{"formula": "Y2MgF8", "sg": "C2/m, No. 12", "xc": "DFT-r2SCAN", "effective mass of holes in the c direction [mₑ]": 3.3, "mh* normal to the bc plane [mₑ]": 43}